DFT results

At the DFT-r2SCAN level, Ca3Nd2PuN6 [No. 12] shows a NN Pu–N separation of 2.11 Å, a NN Ca–N separation of 2.49 Å and a NN Nd–N separation of 2.49 Å. At the DFT-r2SCAN level, double perovskite Sr2InOsO6 shows an elastic constant C44 of 75.5 GPa, an elastic constant C55 of 69.6 GPa, an elastic constant C66 of 74.6 GPa, an elastic constant C15 of -4.0 GPa, an elastic constant C25 of 0.6 GPa and an elastic constant C35 of 1.0 GPa. According to r2SCAN+rVV10 shifted to the HSE06 gap, BaAg2SiTe2Se2 [No. 5] has a calculated E_onset − Eg of 1.19 eV, a threshold energy for direct absorption of 10 per micrometer of 2.82 eV, an absorption coefficient at 589 nm from direct transitions of 1.3 per μm and a theoretical maximum power conversion efficiency of a 0.5 μm thick solar cell from direct absorption of 10.7 %. At the r2SCAN+rVV10 level, CrPuO6 [No. 5] shows a mh* (∥ b) of 10 m_0, a hole effective mass along the a axis of 22 m_0 and a hole effective mass mh* normal to the (001) plane of 25 m_0. According to r2SCAN+U+rVV10, TlNpVCl6 [P-31c] has an energy above the convex hull of 83 meV/atom, a mass per unit volume of 4.33 g/cm^3 and a heat of formation with spin-orbit effects included of -1.768 eV per atom. According to r2SCAN+rVV10, CsRb2ZrCl8 [No. 10] has a Vzz(Cs) of 3.12 ×10²¹ V/m², a quadrupole asymmetry parameter for cesium of 0.50, a magnitude of e²qQ/h at the Cs site of 0.259 MHz, a Cs NQR frequency ν_NQR (highest line) of 0.054 MHz, a Vzz(Rb) of -2.49 ×10²¹ V/m² and a quadrupole asymmetry parameter for rubidium of 0.45. At the r2SCAN+rVV10 level, HoPSe4 [P-1] shows an effective mass of holes at 4° to the ac-plane normal of 0.85 m_0, a hole effective mass mh* at 5° from [001] of 1.8 m_0 and a mh at 5° to the (100) plane normal of 4.2 m_0. At the DFT-r2SCAN level, ordered Hf1.5Zr0.5Mn [No. 123] shows an average volume per atom of 19.7 A^3/atom.